DFT results

Q: What does r²SCAN-L give for AuInSc2 in P4/mmm (at 1 GPa) (remark: doubtful)?
A: The average Fermi velocity is 3.372 10⁵ m/s.

Task: estimate the DFT-PBEsol result for BaSrCd2F8 in Cm.
Answer: ε∞ (isotropic average) 2.493 and n_avg (long-wavelength limit, mean over directions) 1.579

Q: What does DFT-PBEsol give for Nb2WMo in Pmmm?
A: The compression modulus is 243 GPa.

Q: What does DFT (r2SCAN) give for Ba3O9Sc4 in R-3 (+4.5% biaxial strain in the (11-20) plane, other dimensions held)?
A: The E_strain is 52.41 meV/atom and the average in-plane normal stress (+ tensile, − compressive) is 11.67 GPa.